Calculated properties

At the r²SCAN level, K2Te2O5 (potassium ditellurite) (P2_1/c, no. 14) shows a formation energy of -1.49 eV/atom.

At the the RPA on formation and cohesion (on r²SCAN's orbitals) level, Pt2Ga2Al (P-3m1, no. 164) shows a formation energy by the RPA of -0.77 eV per atom and a cohesive energy by the RPA of 4.74 eV per atom.